First-principles data

Task: estimate the r²SCAN result for Y2RhSbO7 in Imma.
Answer: B0 196 GPa

Q: What does r²SCAN give for Y4Ir2In5 in P2/m?
A: The reflectance at 450 nm is 46 %, the reflectance at 550 nm is 57 %, the reflectance at 633 nm is 63 % and the reflectance at 650 nm is 63 %.

Task: estimate the r²SCAN result for Sr7Cu44As23 in Fm-3m.
Answer: interband ε2 at 3 eV 17 and interband ε2 at 5 eV 7.7

Q: What does r²SCAN give for Y4NiRh3 in Pmmm?
A: The Y 4d contribution to N(EF) in states per eV per Y atom is 0.38, the Ni 3d contribution to N(EF) in states per eV per Ni atom is 0.67 and the Rh 4d contribution to N(EF) in states per eV per Rh atom is 0.43.